Simulation summary

When V6WSn (Pm-3) (lattice fixed to that of V6WGe) is calculated with LDA (VWN), the DOS near EF (about ±0.2 eV) is 0.795 states/eV per atom.
When TiPt5 (Cmmm) is calculated with r2SCAN meta-GGA, the DOS near EF (about ±0.2 eV) is 0.781 states/eV per atom.
When BaPd2Al (Pmmn) is calculated with WC (remark: doubtful), the DOS near EF (about ±0.2 eV) is 0.413 states/eV per atom.
When PbSi3C3Sn (Pm) (+1% biaxial strain in the (001) plane) is calculated with DFT-LDA, the DOS near EF (about ±0.2 eV) is 0.261 states/eV per atom, the strain-induced change in total energy is 1.730 meV atom⁻¹ and the average in-plane stress (tensile positive) is 2.043 GPa.
We ran r2SCAN meta-GGA on ZrGa2Si (P4/mmm) (remark: doubtful: it relaxed to a cell whose proportions differ from the given one's by over 8%) and found that its DOS near EF (about ±0.2 eV) is 0.430 states/eV per atom, its average Fermi velocity is 7.328 10⁵ m/s, its intraband plasma frequency ωp (isotropic average) is 7.502 eV, its Drude plasma frequency for light polarized in the basal plane is 7.862 eV, its unscreened plasma frequency along c is 6.724 eV and its (ρλ)_avg over directions is 8.849 10⁻¹⁶ Ω m².
We ran r2SCAN-L on Z phase (TaCrN) (+1% isotropic strain within the (100) plane) and found that its DOS near EF (about ±0.2 eV) is 0.365 states/eV per atom, its strain-induced change in total energy is 3.495 meV atom⁻¹ and its average in-plane stress (tensile positive) is 5.387 GPa.
We ran HSE06 hybrid DFT on RhAl2In (I-4m2) and found that its DOS near EF (about ±0.2 eV) is 0.435 states/eV per atom and its average Fermi velocity is 4.473 10⁵ m/s.
We ran BLYP+SOC on Ti3MoAl2 (P4/mmm) (on the lattice of Ti3MoGa2) and found that its DOS near EF (about ±0.2 eV) is 0.665 states/eV per atom.
We ran r2SCAN meta-GGA on La4Zr (R-3m) (pressure: 2 GPa) and found that its DOS near EF (about ±0.2 eV) is 1.369 states/eV per atom.
We ran rev-vdW-DF2 on WGeSi (Cmmm) and found that its DOS near EF (about ±0.2 eV) is 0.205 states/eV per atom.
When Cr5Pb (Cmmm) is calculated with DFT-LDA (remark: doubtful), the DOS near EF (about ±0.2 eV) is 0.819 states/eV per atom, the spin polarization P close to the Fermi level is -33.12 % and the highest spin moment of any atom is 1.254 μB.
We ran HISS on Ta2MoB4 (Immm) and found that its DOS near EF (about ±0.2 eV) is 0.264 states/eV per atom.